Computed values

MoO₂Br₂* + H* → MoO₂Br* + HBr* on Si-terminated Mo₃Si(110) was studied in harmonic transition-state theory on rev-vdW-DF2 (remark: this method missed its lab check on barriers; only an estimate, as no saddle converged), where its log10 of the forward rate constant in s⁻¹ at 200 °C, per site at unit coverages equals -2.2, its log10 of the forward rate constant in s⁻¹ at 300 °C, per site at unit coverages equals 0.9, its log10 of the forward rate constant in s⁻¹ at 400 °C, per site at unit coverages equals 3.1 and its base-10 logarithm of the per-site reverse rate constant in s⁻¹ at 300 °C and unit coverages equals 8.4.

Within harmonic transition-state theory on optB88-vdW//rev-vdW-DF2, the RuF dissociation step (RuF(a) → Ru(a) + F(a)) on Ru(0001) with an existing iodine adlayer of 5.9 atoms/nm² (1.02 nm² of surface per periodic cell) (remark: the same calculation in rev-vdW-DF2 missed its lab check on clean surfaces' barriers; the barrier may be too high, as the path starts above the reactants' lowest state) is found to have a base-10 logarithm of the forward reaction rate constant in s⁻¹ at 200 °C of 7.7, a base-10 logarithm of the forward reaction rate constant in s⁻¹ at 300 °C of 8.6, a base-10 logarithm of the forward reaction rate constant in s⁻¹ at 400 °C of 9.3 and a base-10 logarithm of the per-site reverse rate constant in s⁻¹ at 300 °C and unit coverages of 8.2.